formula & symmetry & system & theory & remark & result \\
\hline
Sc$_{4}$GaAl$_{3}$N$_{8}$ & Pm, #6 & $\mathrm{V_{Al}}^{0}$ defect (site 1 of 3), periodic cell with 32 atoms & r2SCAN & doubtful: the moment doesn't fit the electron count, so bands are partly filled on this k-mesh & net spin magnetic moment per cell 1.76 μ_B; maximum atom-resolved spin moment 0.228 μ_B \\
MgLiP & P-62m, #189 & $\mathrm{Te_{P}}$ defect (next to 3 Li and 6 Mg), 11.1% Te-doped & PBEsol & doubtful & net spin magnetic moment per cell 0.330 μ_B; maximum atom-resolved spin moment 0.023 μ_B \\
Mg$_{5}$CdO$_{6}$ & C2/m, #12 & $\mathrm{V_{Mg}}^{0}$ defect (site 2 of 3), periodic cell with 36 atoms & PBE & - & net spin magnetic moment per cell 2 μ_B; maximum atom-resolved spin moment 0.170 μ_B \\
Mg3Zn2O5 & R-3m & neutral Zn vacancy, 40-atom cell & PW91 & - & net spin magnetic moment per cell 1.911 μ_B; maximum atom-resolved spin moment 0.174 μ_B \\
chromium silicon telluride & - & $\mathrm{Si_{Cr}}^{0}$ defect in a sheet, periodic cell with 30 atoms & PBEsol & - & net spin magnetic moment per cell 14 μ_B; maximum atom-resolved spin moment 2.798 μ_B \\
CrAl$_{3}$O$_{6}$ & R3, #146 & $\mathrm{V_{Al}}^{0}$ defect (site 3 of 3), periodic cell with 40 atoms & PBE & - & net spin magnetic moment per cell 8.999 μ_B; maximum atom-resolved spin moment 2.729 μ_B \\
Ge3Si3N8 & R-3m & C substituting for N (next to 2 Ge and 2 Si), 12.5% C & PBE+D3(BJ) & doubtful: the moment doesn't fit the electron count, so bands are partly filled on this k-mesh & net spin magnetic moment per cell 0.759 μ_B; maximum atom-resolved spin moment 0.221 μ_B \\
Al$_{6}$PAs$_{5}$ & Pm, #6 & $\mathrm{As_{Al}}^{0}$ defect (site 5 of 6), periodic cell with 24 atoms & MS2 & - & net spin magnetic moment per cell 0.000 μ_B; maximum atom-resolved spin moment 0.000 μ_B \\
magnesium germanium nitride & P3m1, #156 & $\mathrm{Al_{Ge}}$ defect, sublattice concentration 1/9 & LDA & doubtful: the moment doesn't fit the electron count, so bands are partly filled on this k-mesh & net spin magnetic moment per cell 0.806 μ_B; maximum atom-resolved spin moment 0.193 μ_B \\
TiSiC$_{2}$ & R3m, #160 & $\mathrm{In_{Si}}$ defect, sublattice concentration 1/7 & r2SCAN & doubtful & net spin magnetic moment per cell 1 μ_B \\
InGa$_{4}$N$_{5}$ & R3m, #160 & $\mathrm{V_{Ga}}^{0}$ defect (site 4 of 4), periodic cell with 30 atoms & LAK & - & net spin magnetic moment per cell 3 μ_B; maximum atom-resolved spin moment 0.533 μ_B \\
ScCdInO4 & R3m & neutral Cd vacancy, 49-atom cell & r²SCAN+D3(BJ)-ATM & - & net spin magnetic moment per cell 2 μ_B; maximum atom-resolved spin moment 0.501 μ_B \\